Simulation summary

## vitreous Ga2O3, one H2O molecule, at the TS, bottleneck of one cell, d(center–nearest atom) = 1.86 Å in the unperturbed host, guest–host d_min = 1.37 Å for H···O
r2SCAN+rVV10 results
remark: a learned potential made the glass; for the intact gas, which may also react with the glass; the gas reacts beyond the saddle; one of the path's saddles is unconfirmed, so the barrier may be too low
harmonic wavenumber ν̃ of the 7th highest guest mode in a rigid glass matrix: 610 cm⁻¹
harmonic wavenumber ν̃ of the 8th highest guest mode in a rigid glass matrix: 470 cm⁻¹

## organosilicate glass (SiCOH) with CH3/Si = 1 (Si22C22O33H66 model), one CH4 molecule, most stable site in a single supercell, center 2.1 Å from the nearest unperturbed host atom, shortest guest–host distance d(H–H) = 2.43 Å, static
r2SCAN+rVV10 results
remark: the glass is a bond-switching model
harmonic wavenumber ν̃ of the 13th highest guest mode in a rigid glass matrix: 140 cm⁻¹
harmonic wavenumber ν̃ of the 14th highest guest mode in a rigid glass matrix: 110 cm⁻¹
harmonic wavenumber ν̃ of the 15th highest guest mode in a rigid glass matrix: 90 cm⁻¹